Simulation summary

Task: estimate the HSE06 on r²SCAN geometries result for a Zn atom (bonded to 4 O; to 5 O without the defect; 2.70 Å from the defect) at interstitial H (charge -1; as H on metal; nearest metals Zn at 1.7 Å, Zn at 1.8 Å, Zn at 2.7 Å, Zn at 3.0 Å and Zn at 3.3 Å) in amorphous ternary oxide containing gallium and zinc in a mole ratio of 1 to 2 (remark: such values missed their lab check; a learned potential made the glass; usually not the lowest form at this charge; includes a lasting rearrangement of the glass).
Answer: quadrupole coupling C_Q of ⁶⁷Zn 31.3 MHz

Task: estimate the r2SCAN result for a Zn atom (bonded to 3 O at 1.85 to 1.91 Å) in amorphous ternary oxide containing indium and zinc in a mole ratio of 1 to 2 (defect-free, quenched sample 7) (remark: such values missed their lab check; a learned potential made the glass).
Answer: quadrupole coupling C_Q of ⁶⁷Zn 55.2 MHz and field-gradient asymmetry η 0.33